First-principles data

cubic Ni3B7O13Br boracite | HSE | theoretical band gap 4.6 eV
Fe3CoNi4B4 [Aem2, orthorhombic], double counting: fixed, bands: r2scan, kelvin: 600 | r2SCAN+DMFT at 600 K with a fixed double counting, paramagnetic | paramagnet's gap by DMFT 0.0 eV | paramagnet's largest lasting local moment along one axis by DMFT 1.19 μB | largest instantaneous local moment along one axis by DMFT 2.04 μB